Ge2SeTe (space group P4/mmm), at 1.5 GPa
functional: PBEsol
G_VRH: 46.10 GPa
E_VRH: 112.2 GPa
C11: 125.0 GPa
C12: 69.13 GPa
C13: 2.93 GPa
C33: 194.4 GPa

LiInSe2 (lithium indium diselenide) (space group P3m1, no. 156)
functional: PBEsol
G_VRH: 11.49 GPa
E_VRH: 30.67 GPa
C11: 58.42 GPa
C12: 31.09 GPa
C13: 16.90 GPa
C33: 41.46 GPa

PbAs2O6 (space group P-31m, no. 162), cell parameters taken from HgAs2O6
functional: PBEsol
G_VRH: 70.19 GPa
E_VRH: 186.2 GPa
C11: 356.4 GPa
C12: 173.0 GPa
C13: 126.6 GPa

TiN (titanium nitride), pressure: 10 GPa
functional: CHGNet 0.3.0 (machine-learned potential)
G_VRH: 78.86 GPa
E_VRH: 218.6 GPa
C11: 495.6 GPa
C12: 232.1 GPa
C44: 55.20 GPa
Hill-averaged Poisson ratio: 0.386
measured: TiN (Fm-3m) at ambient pressure: Young's modulus = 450 GPa (298 K); TiN (cubic, Fm-3m) at ambient pressure: shear modulus = 192 GPa, C11 = 625 GPa, C12 = 165 GPa, C44 = 163 GPa, Poisson's ratio = 0.19

GeSSe (space group P3m1, no. 156)
functional: r²SCAN+D3(BJ)
G_VRH: 24.83 GPa
E_VRH: 61.76 GPa
C11: 152.5 GPa
C12: 44.11 GPa
C13: 10.91 GPa

La3CoBr3 (space group Pm-3m, no. 221)
functional: PET-OMat-S (machine-learned potential)
G_VRH: 23.69 GPa
E_VRH: 60.47 GPa
C11: 94.43 GPa
C12: 20.33 GPa
C44: 17.42 GPa
Hill-averaged Poisson ratio: 0.276

Mg3SSe2 (space group P3m1, no. 156)
functional: PET-MAD-S 1.6+D3(BJ) (machine-learned potential)
G_VRH: 18.13 GPa
E_VRH: 48.67 GPa
C11: 82.21 GPa
C12: 38.79 GPa
C13: 33.38 GPa
C33: 88.20 GPa

NaCl-type germanium selenide
functional: rVV10
G_VRH: 41.93 GPa
E_VRH: 100.9 GPa
total energy with respect to the Pnma structure: 7.63 meV/atom
Hill-averaged Poisson ratio: 0.203
longitudinal wave velocity of the polycrystalline aggregate: 4.595 km/s
speed of sound (shear waves, polycrystal): 2.804 km/s

Y3Sc4N7 (space group R-3m, no. 166), 43% unlike-species pairs, R-3m ordering
functional: PBEsol
G_VRH: 141.6 GPa
E_VRH: 340.6 GPa
energy relative to the R3m ordering: -1.234 meV/atom
Hill-averaged Poisson ratio: 0.202
longitudinal wave velocity of the polycrystalline aggregate: 8.564 km/s
speed of sound (shear waves, polycrystal): 5.231 km/s

ZrNiSi2 (space group Pmc21, no. 26)
functional: MACE-MPA-0 (machine-learned potential)
G_VRH: 63.32 GPa
E_VRH: 164.5 GPa
Hill-averaged Poisson ratio: 0.299
longitudinal wave velocity of the polycrystalline aggregate: 6.216 km/s
speed of sound (shear waves, polycrystal): 3.328 km/s
Debye temperature from elastic constants: 449.1 K

NbBGe2 (space group P3m1)
functional: PET-OMat-S (machine-learned potential)
G_VRH: 32.12 GPa
E_VRH: 85.58 GPa
C11: 127.1 GPa
C12: 82.22 GPa
C13: 37.95 GPa
C33: 196.1 GPa

HgBa2CdO4 (space group P4/mmm, no. 123)
functional: SevenNet-l3i5 (machine-learned potential)
G_VRH: 15.07 GPa
E_VRH: 41.11 GPa
C11: 105.6 GPa
C12: 35.90 GPa
C13: 18.51 GPa
C33: 99.05 GPa

wurtzite gallium antimonide
functional: CHGNet 0.3.0 (machine-learned potential)
G_VRH: 6.64 GPa
E_VRH: 18.38 GPa
C11: 36.27 GPa
C12: 15.78 GPa
C13: 19.64 GPa
C33: 66.40 GPa
measured: GaSb (sphalerite, F-43m): Young's modulus = 76 GPa; GaSb (zincblende, F-43m): shear modulus = 35.4 GPa (isotropic polycrystal average)

HfTaGa4 (space group Pmmm, no. 47)
functional: PET-OMat-S (machine-learned potential)
G_VRH: 53.91 GPa
E_VRH: 138.2 GPa
Hill-averaged Poisson ratio: 0.281
longitudinal wave velocity of the polycrystalline aggregate: 4.165 km/s
speed of sound (shear waves, polycrystal): 2.297 km/s
Debye temperature from elastic constants: 294.7 K

HfTi3Si3Ge (space group Pm)
functional: PET-OMat-S (machine-learned potential)
G_VRH: 84.87 GPa
E_VRH: 212.3 GPa

MoSn3S8 (space group R-3m)
functional: PET-MAD-S 1.6 (machine-learned potential)
G_VRH: 24.97 GPa
E_VRH: 62.21 GPa
C11: 68.39 GPa
C12: 22.21 GPa
C13: 21.84 GPa
C33: 104.2 GPa